Simulation summary

crystal  space group  functional  result
monoclinic Rb3LaAc2Te6  C2/m, monoclinic  r²SCAN+rVV10 shifted to the HSE06 gap  index of refraction at 589 nm for light polarized perpendicular to the ab-plane 2.44; refractive index n_b at 589 nm 2.63; index of refraction for a-polarized light (589 nm) 2.63
tetragonal ScTiCu4Zn2  P4/mmm, tetragonal  r²SCAN  D(E_F) 0.49 per eV per atom
tetragonal CsSb4F13  I-4, tetragonal  r²SCAN  ΔE_hull 0.0 meV per atom; cohesive energy 3.83 eV/atom; density 4.59 g/cm^3; DFT+SOC formation energy -2.577 eV/atom
trigonal K3Na2TiF9  P-3m1, trigonal  r²SCAN  abs(C_Q) for Ti 0.284 MHz; max. NQR freq. (Ti) 0.061 MHz